Simulation summary

compound  case  functional  remark  quadrupole coupling eQVzz/h of ¹⁷O [MHz]  net spin on the atom (in its Voronoi cell) [electrons]
monoclinic ZrO2  Ta replacing Zr (Ta_{Zr}), charge 0, spin 1/2, about C1 symmetry, nucleus: O with 1 Ta at 2.05 Å and 2 Zr at 2.05 to 2.17 Å, 2.05 Å from the atom with the most spin  r2SCAN on HSE06 geometries  -  -1.22  0.027
ferroelectric orthorhombic HfO2  Zr replacing Hf paired with Si replacing Hf (Zr_{Hf}–Si_{Hf}), charge +1, spin 1/2, about C1 symmetry, nucleus: O with 1 Si at 1.78 Å, 1 Hf at 2.48 Å and 1 Zr at 2.71 Å, with the most spin  r2SCAN on HSE06 geometries  the electron may be partly the host's own  -9.72  0.664